Formula; System; Method; Remark; Result
isolated Cs⁰–Tl⁰ atom pair; lowest-lying state found, measured from the free-atom dissociation limit; scalar-relativistic MP2; not checked against measurements; "interaction energy (1 Å apart) 386.9 eV; interaction energy (1.1 Å apart) 250.5 eV"
isolated Cr⁰–Rh⁰ atom pair; lowest-lying state found, measured from the free-atom dissociation limit; scalar-relativistic LDA; not checked against measurements; "interaction energy (0.6 Å apart) 977.3 eV; interaction energy (0.7 Å apart) 531.7 eV; interaction energy (0.8 Å apart) 298.1 eV; interaction energy (0.9 Å apart) 172.8 eV; interaction energy (1 Å apart) 101.4 eV; interaction energy (1.1 Å apart) 58.76 eV"